Q: What does PBEsol on HSE06 geometries give for the point defect W_Ga in wurtzite GaN (charge +1, spin 1, about C3v symmetry, nucleus: Ga with 4 N at 1.93 to 1.99 Å, 3.16 Å from the atom with the most spin, mean of 3 alike)?
A: The quadrupole coupling eQVzz/h of ⁶⁹Ga is 16.2 MHz and the net spin on the atom (in its Voronoi cell) is 0.017 electrons.